First-principles data

Crystal; Space group; System; Functional; V_N positron lifetime [ps]
MgN₂Zr; I4₁/amd; vacancy: N; r²SCAN, with the LDA for the positron, unrelaxed; 139